Calculated properties

DFT (r2SCAN) run on ZrCu9 in C2/m finished: density of states at the Fermi level = 0.40 per eV per atom